First-principles data

MnRb$_{3}$O$_{3}$ (P2$_{1}$/c), T/K = 300; r2SCAN+U; median MFP of heat-carrying phonons 12 nm; median v$_{g}$ of heat-carrying phonons 1.7 km s⁻¹; median phonon lifetime (heat-carrying modes) 6.6 ps
CrGaBiO$_{6}$ (P4$_{2}$nm), T/K = 600; r2SCAN; median MFP of heat-carrying phonons 14 nm; median v$_{g}$ of heat-carrying phonons 3.0 km s⁻¹; median phonon lifetime (heat-carrying modes) 3.8 ps
MgAgP (F-43m), at 300 K; r2SCAN; median MFP of heat-carrying phonons 60 nm; median v$_{g}$ of heat-carrying phonons 2.3 km s⁻¹; median phonon lifetime (heat-carrying modes) 26 ps
lithium disilicate (Li$_{2}$Si$_{2}$O$_{5}$) (Ccc2), T/K = 300; r2SCAN; median MFP of heat-carrying phonons 77 nm; median v$_{g}$ of heat-carrying phonons 4.1 km s⁻¹; median phonon lifetime (heat-carrying modes) 15 ps